| Formula | System | Functional | Remark | Mean Born effective charge of Ge along a [e] | Mean Born effective charge of Ge along b [e] | Mean Born effective charge of Ge along c [e] | Mean Born effective charge of Ti along a [e] | Mean Born effective charge of Ti along b [e] | Mean Born effective charge of Ti along c [e] |
|---|---|---|---|---|---|---|---|---|---|
| a (001) superlattice of anatase TiO2 and GeO2 | 2 and 2 cation planes in turn, stress-free, space group P21/m, the ideal anatase cell's axes a ≤ b | PBEsol on r2SCAN+rVV10 geometries | not checked against measurements | 4.21 | 4.26 | 4.65 | 6.00 | 6.37 | 4.70 |